Simulation summary

Q: What does r2SCAN+D3(BJ) give for trigonal ZrSn<sub>2</sub>S<sub>3</sub>Se<sub>3</sub> (P3m1) (+1.5% [11-20] uniaxial strain, lateral dimensions fixed)?
A: The calculated direct band gap is 1.557 eV.

Q: What does DFT-LDA give for Ca2Ga2S5 (P-3m1)?
A: The calculated direct band gap is 0.478 eV.

Q: What does DD-RSH-CAM give for monoclinic Sn<sub>2</sub>Pb<sub>2</sub>S<sub>2</sub>TeSe (Pm) (+1.2% strain applied along the [100] axis)?
A: The calculated direct band gap is 1.252 eV.

Task: estimate the SCAN0 result for orthorhombic SrN<sub>6</sub> (Fddd).
Answer: calculated direct band gap 5.976 eV

Q: What does hybrid DFT (HSE06) give for Cd3Se2Te (P3m1) (-1.5% biaxial strain in the (0001) plane)?
A: The calculated direct band gap is 0.911 eV, the energy relative to the unstrained structure is 3.519 meV/atom and the average in-plane stress (tensile positive) is -1.225 GPa.

Q: What does B3LYP give for rhombohedral ZnCd<sub>3</sub>STe<sub>3</sub> (R3m)?
A: The calculated direct band gap is 1.432 eV.

Task: estimate the DFT-LDA result for SnHg2TeSSe (P2_1) (at p = 1 GPa) (remark: doubtful: the gap is so narrow that the bands may be crossed or inverted).
Answer: calculated direct band gap 0.663 eV

Task: estimate the HISS+SOC result for monoclinic ZnInGaZrN<sub>4</sub> (Pm).
Answer: calculated direct band gap 2.324 eV